According to HSE06, oxygen vacancy (V_O) close to the interface between amorphous HfO2 and amorphous In2O3 (0.6 Å into the amorphous In2O3 from interface 1, at a site bonded to 1 Hf + 2 In) (remark: one site in one model; a metastable level; the glass itself may hold the carrier; this method missed its lab check; includes rebonding) has a vertical transition level relative to the a-In2O3 valence band maximum, q = +1 → 0 of 2.77 eV, an ionic relaxation energy in charge state 0 after a vertical transition from charge state +1 of 0.87 eV, a vertical transition level relative to the a-In2O3 valence band maximum, q = 0 → +1 of 0.79 eV, an ionic relaxation energy in charge state +1 after a vertical transition from charge state 0 of 1.11 eV and a configuration-coordinate difference ΔQ between the +1 and 0 charge states of 5.2 amu^½ Å.